Simulation summary

CeFe2Al3 (P6/mmm) by LDA (remark: not the ground state) -> density of electronic states g(E) within roughly 0.2 eV on either side of the Fermi level 1.487 states/eV per atom, spin polarisation near the Fermi level -18.45 %, maximum site-projected spin moment 0.706 μB
Mg3RuPd2InGa2 (Amm2) by PBEsol -> density of electronic states g(E) within roughly 0.2 eV on either side of the Fermi level 0.371 states/eV per atom, modulus of rigidity (Hill average) 40.10 GPa, polycrystalline Young's modulus (Hill) 106.2 GPa, Voigt-Reuss-Hill Poisson ratio ν_VRH 0.324, polycrystalline longitudinal elastic wave velocity vl 4.662 km/s, polycrystalline transverse sound velocity 2.378 km/s
SrMoS3 (Pm-3m) by HSE06 -> density of electronic states g(E) within roughly 0.2 eV on either side of the Fermi level 0.430 states/eV per atom
PtZrSe3Te (Pm), under uniaxial strain of +1.5% in the [001] direction by rev-vdW-DF2 -> density of electronic states g(E) within roughly 0.2 eV on either side of the Fermi level 0.232 states/eV per atom, E(ε) − E(0) 1.195 meV per atom, axial stress under uniaxial loading (tensile positive) 1.098 GPa
Mn2FeSn (P4/mmm) by rMS-RPBEl -> density of electronic states g(E) within roughly 0.2 eV on either side of the Fermi level 0.546 states/eV per atom, average Fermi velocity 2.631 10⁵ m/s, spin polarisation near the Fermi level -15.96 %, maximum site-projected spin moment 3.184 μB
Ag7Ni3 (C2/m) by PBEsol -> density of electronic states g(E) within roughly 0.2 eV on either side of the Fermi level 0.671 states/eV per atom
HfNbF6 (Fm-3m), under biaxial strain of +1% in the (111) plane by PBEsol -> density of electronic states g(E) within roughly 0.2 eV on either side of the Fermi level 1.220 states/eV per atom, E(ε) − E(0) -0.081 meV per atom, average in-plane normal stress (+ tensile, − compressive) -0.055 GPa
TiCo3Al5 (Imm2) by MS2 -> density of electronic states g(E) within roughly 0.2 eV on either side of the Fermi level 0.545 states/eV per atom
Hf2Mn (I4/mmm) by LDA (VWN) -> density of electronic states g(E) within roughly 0.2 eV on either side of the Fermi level 1.502 states/eV per atom, average Fermi velocity 2.423 10⁵ m/s
A15 trivanadium silicide (Pm-3n) by vdW-DF2 -> density of electronic states g(E) within roughly 0.2 eV on either side of the Fermi level 1.653 states/eV per atom
InBiSe2 (P4/mmm) by LDA (remark: doubtful) -> density of electronic states g(E) within roughly 0.2 eV on either side of the Fermi level 0.445 states/eV per atom, average Fermi velocity 4.823 10⁵ m/s
HfN (hafnium nitride) (P-62m), under biaxial strain of -3% in the (0001) plane by r²SCAN (remark: doubtful: the average over energy may be far from the value at the Fermi level itself, and can even change the other way) -> density of electronic states g(E) within roughly 0.2 eV on either side of the Fermi level 0.397 states/eV per atom
CrCo2Ge Heusler alloy by PBEsol+SOC -> density of electronic states g(E) within roughly 0.2 eV on either side of the Fermi level 0.614 states/eV per atom, maximum site-projected spin moment 2.090 μB, largest magnitude of the atomic orbital moment μL 0.025 μB
Hg2SnS2Te (I4/mmm), external pressure of 4.5 GPa by LDA -> density of electronic states g(E) within roughly 0.2 eV on either side of the Fermi level 0.302 states/eV per atom
Mg6Pd2AlGa (Pmm2), [010] axis strained by +1%, remaining dimensions unchanged by LAK -> density of electronic states g(E) within roughly 0.2 eV on either side of the Fermi level 0.335 states/eV per atom
WTi4 (C2/m) by r²SCAN -> density of electronic states g(E) within roughly 0.2 eV on either side of the Fermi level 1.353 states/eV per atom
Fe3Mn2 (I4/mmm) by WC -> density of electronic states g(E) within roughly 0.2 eV on either side of the Fermi level 1.208 states/eV per atom, spin polarisation near the Fermi level 48.46 %, maximum site-projected spin moment 2.226 μB
MnCo2In3 (P4/mmm) by MS1 -> density of electronic states g(E) within roughly 0.2 eV on either side of the Fermi level 0.629 states/eV per atom, spin polarisation near the Fermi level -45.34 %, maximum site-projected spin moment 3.402 μB
V7Ru (I4/mmm) by HSE06 -> density of electronic states g(E) within roughly 0.2 eV on either side of the Fermi level 0.798 states/eV per atom
LaZnSi (P-6m2) by r²SCAN -> density of electronic states g(E) within roughly 0.2 eV on either side of the Fermi level 0.679 states/eV per atom, average Fermi velocity 3.382 10⁵ m/s, modulus of rigidity (Hill average) 61.28 GPa, polycrystalline Young's modulus (Hill) 146.2 GPa, elastic tensor component C11 175.3 GPa, elastic tensor component C12 39.31 GPa
PtAlIn (P4/nmm), under uniaxial strain of +2.25% in the [100] direction by rev-vdW-DF2 -> density of electronic states g(E) within roughly 0.2 eV on either side of the Fermi level 0.397 states/eV per atom, axial stress under uniaxial loading (tensile positive) 2.065 GPa
NbTi2SSe5 (P3m1), under biaxial strain of +3% in the (0001) plane by r²SCAN -> density of electronic states g(E) within roughly 0.2 eV on either side of the Fermi level 0.466 states/eV per atom
TaMo2 (Fd-3m), keeping the TaV2 lattice by r²SCAN -> density of electronic states g(E) within roughly 0.2 eV on either side of the Fermi level 0.980 states/eV per atom, modulus of rigidity (Hill average) 71.85 GPa, polycrystalline Young's modulus (Hill) 203.3 GPa, elastic tensor component C11 464.3 GPa, elastic tensor component C12 362.1 GPa, elastic tensor component C44 90.30 GPa
TaW5Mo (Fmm2), under biaxial strain of -1.5% in the (001) plane by r²SCAN -> density of electronic states g(E) within roughly 0.2 eV on either side of the Fermi level 0.395 states/eV per atom, average in-plane normal stress (+ tensile, − compressive) -8.172 GPa
Ag4Zn5Al (P4/mmm) by r²SCAN (remark: doubtful) -> density of electronic states g(E) within roughly 0.2 eV on either side of the Fermi level 0.251 states/eV per atom
Mg4Pd3Zn (R-3m) by LAK -> density of electronic states g(E) within roughly 0.2 eV on either side of the Fermi level 0.344 states/eV per atom
TiNb3CN3 (R3m), (10-10) in-plane biaxial strain of -4.5%, no out-of-plane cell relaxation by MVS -> density of electronic states g(E) within roughly 0.2 eV on either side of the Fermi level 0.337 states/eV per atom
Ta2RuPt (Cmmm), under uniaxial strain of +0.8% in the [001] direction by r²SCAN -> density of electronic states g(E) within roughly 0.2 eV on either side of the Fermi level 0.503 states/eV per atom, E(ε) − E(0) 0.620 meV per atom, axial stress under uniaxial loading (tensile positive) 1.591 GPa
Zr4InBi (Cmmm), under biaxial strain of +3% in the (100) plane by PBEsol -> density of electronic states g(E) within roughly 0.2 eV on either side of the Fermi level 0.759 states/eV per atom, E(ε) − E(0) 21.04 meV per atom, average in-plane normal stress (+ tensile, − compressive) 4.779 GPa
LiZr4TiGe4 (P4/m) by r²SCAN -> density of electronic states g(E) within roughly 0.2 eV on either side of the Fermi level 0.444 states/eV per atom, modulus of rigidity (Hill average) 84.54 GPa, polycrystalline Young's modulus (Hill) 205.4 GPa, elastic tensor component C11 214.7 GPa, elastic tensor component C12 53.46 GPa, elastic tensor component C13 83.60 GPa
Cu8Al (I4/mmm) by HSE06 -> density of electronic states g(E) within roughly 0.2 eV on either side of the Fermi level 0.250 states/eV per atom, modulus of rigidity (Hill average) 52.17 GPa, polycrystalline Young's modulus (Hill) 137.8 GPa, elastic tensor component C11 220.8 GPa, elastic tensor component C12 58.06 GPa, elastic tensor component C13 106.4 GPa
Ti8Sn (I4/mmm) by PBEsol -> density of electronic states g(E) within roughly 0.2 eV on either side of the Fermi level 1.261 states/eV per atom